Computed values

Compound & Symmetry & System & Functional & Remark & Result \\
\hline
ordered IrPTe₀.₂₅S₀.₇₅ & #146 & - & r²SCAN & - & hole mass (harmonic mean over directions) 0.663 m_e; highest zone-centre vibration of the computed cell 447.9 cm⁻¹; energy of mixing from IrPTe and IrPS in the P213 structure 74.26 meV/atom \\
Mo1 Ta3 & #63 & in the V₃Mo lattice & GGA-PBEsol & - & resistivity at 300 K 5.7 μΩ cm \\
Sr4SbCl5 & Immm & - & r2SCAN+D3(BJ)-ATM & - & lowest optical phonon at the zone centre (negative if imaginary) 49.83 cm⁻¹; mean electronic relative permittivity 3.665; long-wavelength refractive index (mean over directions) 1.914 \\
In2 O5 Sr2 & #121 & in the Ba₂In₂O₅ lattice & DSH & - & computed smallest direct gap 4.181 eV \\
ordered CuGa₀.₅Al₀.₅TeSe & #5 & - & HLE16 & - & mean electronic relative permittivity 7.090; long-wavelength refractive index (mean over directions) 2.663 \\
La2GeMoO8 & I-4 & +2.4% biaxial strain in the (001) plane, other dimensions held & r²SCAN & - & computed band gap 2.78 eV \\
Ag1 Lu1 Mg1 Pd1 & #216 & - & r2SCAN+D3(BJ) & - & volume 18.7 Å³ per atom \\
hexagonal ZrO & - & uniaxial [11̄00] strain of +0.8% & HSE06 & without LO-TO splitting & highest zone-center phonon frequency 530 cm⁻¹ \\